crystal; space group; system; method; wavenumber below which vibrational modes carry 50% of the heat current [cm-1]; wavenumber below which vibrational modes carry 90% of the heat current [cm-1]
NiC2N4H2; Pnnm, no. 58; T = 300 K; r2SCAN; 75; 182